{"compound": "HfTi3O8", "space_group": "R-3m", "method": "r2SCAN", "calculated density [g/cc]": 6.488, "nearest-neighbor distance averaged over all atoms [angstrom]": 2.053, "a-axis length [angstrom]": 3.465, "length of lattice vector c [angstrom]": 33.24, "average distance from the Ti site to its 8 nearest neighbors [angstrom]": 2.088}